Computed values

amorphous InGaZnO4 of low density (4.75 g/cm³), O atom (bonded to 1 Ga and 2 Zn; 3.68 Å from the defect) at an O vacancy (charge 0; the missing O was bonded to 2 Ga and 1 Zn; nearest metals Ga at 2.1 Å, Ga at 2.4 Å, Zn at 2.6 Å, In at 3.6 Å and In at 3.6 Å) / r2SCAN (remark: not checked against measurements; a learned potential made the glass; with the core hole its sign may differ) / O 1s binding energy shift in the initial-state approximation, relative to the O mean in the pristine film 0.24 eV / initial-state contribution to the O 1s binding energy shift, referenced to the same atom with no defect present 0.01 eV